Simulation summary

1. tetragonal YRu2AsP (I4mm, tetragonal): PET-OMat-S (machine-learned potential) lowest optical phonon at the zone centre (negative if imaginary) 105.9 cm⁻¹
2. TiZrSnS6 (R3), on the lattice of TiVSnS6: r2SCAN+rVV10 mean distance to the nearest neighbour 2.452 Å, mean distance from the Zr site to its 6 nearest neighbours 2.543 Å
3. monoclinic C18H8N4O2 (P21/c, monoclinic), under 2 GPa pressure: rVV10 (remark: without LO-TO splitting) highest zone-center phonon 3156 cm-1
4. orthorhombic intermetallic TaMo3Rh2Co2 (Fmm2, orthorhombic): hybrid DFT (HSE06) formation energy 0.04 eV/atom
5. monoclinic MnO (manganese monoxide) (Cm, monoclinic), under 6 GPa pressure: N12 theoretical band gap 0.28 eV [measured: MnO (Fm-3m) at ambient pressure: band gap = 3.6 eV (298 K)]
6. tetragonal intermetallic Pt3PdCo4 (P4mm, tetragonal): DFT-LDA volume 12.5 Å³/atom
7. orthorhombic intermetallic DyRuNi (Imma, orthorhombic), (100)-plane biaxial strain: -2.4%: DFT (PBEsol) (remark: doubtful: the cells may be in different spin or electronic states, so their differences needn't come from the stated change) magnetic moment 1.63 μB/atom
8. Hf2V3Os (R-3m): DFT (PBEsol) formation energy -0.35 eV/atom